First-principles data

Formula & Symmetry & Case & Method & Remark & Formation energy [eV/atom] \\
\hline
Ag$_{3}$InS$_{2}$ & Ibam, No. 72 & - & GGA-PBEsol & - & 0.00 \\
Cu$_{4}$Mn$_{4}$PAs$_{3}$ & Amm2, No. 38 & - & MACE-MPA-0 (machine-learned potential) & not the ground state & -0.09 \\
TiSi$_{3}$C$_{4}$ & P3m1, No. 156 & - & MACE-MPA-0 (machine-learned potential) & - & -0.17 \\
Ru$_{4}$Ge$_{3}$Pb & R3, No. 146 & - & PBE+rVV10L & doubtful: it includes the strain energy of another functional's geometry & -0.02 \\
ordered GaP$_{0.5}$Sb$_{0.5}$ & R$\bar{3}$m, No. 166 & - & GGA-PBEsol & - & -0.04 \\
ordered GeS$_{0.75}$Se$_{0.25}$ & R$\bar{3}$m, No. 166 & - & GGA-PBEsol & - & -0.27 \\
YAl$_{2}$GaO$_{6}$ & R3, No. 146 & - & GGA-PBEsol & - & -2.89 \\
ordered InP$_{0.375}$As$_{0.625}$ & Amm2, No. 38 & - & LDA & - & -0.21 \\
GeSc$_{2}$Se$_{2}$Te$_{2}$ & - & free-standing 2D crystal & r²SCAN & doubtful: it includes the strain energy of another functional's geometry & -1.22 \\
LaYAl$_{2}$O$_{6}$ & I$\bar{4}$2m, No. 121 & - & rSCAN & doubtful: it includes the strain energy of another functional's geometry & -3.68 \\
TaNb$_{2}$P$_{3}$ & Cm, No. 8 & - & PET-MAD-S 1.6 (machine-learned potential) & - & -1.08 \\
KNa$_{2}$AsO$_{4}$ & I$\bar{4}$2m, No. 121 & - & SevenNet-l3i5 (machine-learned potential) & - & -1.73 \\
Sc$_{2}$In$_{3}$Al$_{3}$N$_{8}$ & Cmm2, No. 35 & - & GGA-PBE & - & -0.82 \\
Ni$_{3}$In$_{3}$Sn$_{2}$ & Pm, No. 6 & - & WC & doubtful: it includes the strain energy of another functional's geometry & -0.08 \\
ordered GaSb$_{0.75}$As$_{0.25}$ & P$\bar{4}$3m, No. 215 & - & PET-MAD-S 1.6 (machine-learned potential) & - & -0.27 \\
MnPdPtNi & Pmmm, No. 47 & - & LDA & doubtful: it includes the strain energy of another functional's geometry & -0.05 \\